- Ag2HgGeTe4(100) surface (I-42m, tetragonal), 12.7 Å film: DFT-PBEsol surface energy 0.39 J/m2
- AgCu2Al(110) surface (P4mm, tetragonal), 10.9 Å film: DFT (LDA) (remark: doubtful: it includes the strain energy of another functional's geometry) surface energy 1.40 J/m2
- HfCuSiAs(100) surface (P4/nmm, tetragonal), 5.4 Å film: AM05 (remark: doubtful: it includes the strain energy of another functional's geometry) surface energy 2.06 J/m2
- CaGa3Al(100) surface (I4mm, tetragonal), 6.5 Å film: r²SCAN+SOC (remark: doubtful: it includes the strain energy of another functional's geometry) surface energy 0.79 J/m2
- Cu3Sn(0001) surface (P63/mmc, hexagonal), 8.5 Å film: WC (remark: doubtful: it includes the strain energy of another functional's geometry) surface energy 1.10 J/m2
- Sr2CrN3(001) surface (P-1, triclinic), 18.1 Å film: DFT-HSE06 surface energy 0.88 J/m2
- HfWSi2C4 (P3m1), (11-20) surface, 4.8 Å film: DFT-PBEsol surface energy 1.91 J/m2
- Pd2Cu7(10-10) surface (P-31m, trigonal), 7.8 Å film: SevenNet-0 (machine-learned potential) surface energy 1.46 J/m2
- YPt2Si(100) surface (Pnma, orthorhombic), 3.6 Å film: r²SCAN+SOC surface energy 1.72 J/m2
- IrGaAl4(010) surface (I41/amd, tetragonal), 8.4 Å film: DFT-HSE06 (remark: doubtful: it includes the strain energy of another functional's geometry) surface energy 1.42 J/m2
- CaRuCoSi2(100) surface (I-4m2, tetragonal), 12.0 Å film: DFT-HSE06 (remark: doubtful: it includes the strain energy of another functional's geometry) surface energy 2.03 J/m2
- ZrTaC2(100) surface (P4/nmm, tetragonal), 8.0 Å film: PET-MAD-S 1.6 (machine-learned potential) surface energy 3.49 J/m2
- Cd2OTe(110) surface (I-42d, tetragonal), 4.1 Å film: DFT-PBEsol surface energy 0.27 J/m2
- alpha-PbO2-type SnO2(110) surface (Pbcn, orthorhombic), 7.3 Å film: rigid-ion Morse (force field) surface energy 1.97 J/m2
- Ti4CoSn(101) surface (P4/mcc, tetragonal), 4.0 Å film: DFT-r2SCAN surface energy 1.61 J/m2
- ordered Cd0.75Hg0.25Te(11-20) surface (P3m1, trigonal), 11.5 Å film: DFT-HSE06 surface energy 0.17 J/m2
- AgCuAl4(11-20) surface (P3m1, trigonal), 8.5 Å film: HISS (remark: doubtful: it includes the strain energy of another functional's geometry) surface energy 1.07 J/m2
- Sr3NiAu(010) surface (C2/m, monoclinic), 8.2 Å film: DFT-HSE06 (remark: doubtful: it includes the strain energy of another functional's geometry) surface energy 0.51 J/m2
- Mg5PdAg4(101) surface (P4/mmm, tetragonal), 12.7 Å film: DFT-r2SCAN surface energy 1.17 J/m2
- Cd3HgS2Te2 (P3m1), (11-20) surface, 6.5 Å film: BEEF-vdW (remark: doubtful: it includes the strain energy of another functional's geometry) surface energy 0.21 J/m2
- La3Ag2Zn(110) surface (P4/mmm, tetragonal), 5.3 Å film: DFT-r2SCAN surface energy 0.87 J/m2
- Li2ZnSi(0001) surface (P63/mmc, hexagonal), 8.1 Å film: DFT-PBEsol surface energy 0.45 J/m2
- Zr4NiCu (P4/mcc), (101) surface, 8.0 Å film: EAM (force field) surface energy 1.90 J/m2
- WB2 (R-3m), (11-20) surface, 9.0 Å film: r²SCAN+SOC (remark: doubtful: it includes the strain energy of another functional's geometry) surface energy 3.02 J/m2